Calculated properties

formula	space group	theory	calculated Eg^dir (G0W0+SOC) [eV]	calculated ΔEg (direct minus fundamental, SOC-corrected G0W0) [eV]
4H-SnS₂	No. 186	G0W0 from r²SCAN (with r²SCAN's spin-orbit coupling added)	2.63	0.24
AgAsS₂	No. 148	G0W0 from r²SCAN (with r²SCAN's spin-orbit coupling added)	2.36	0.20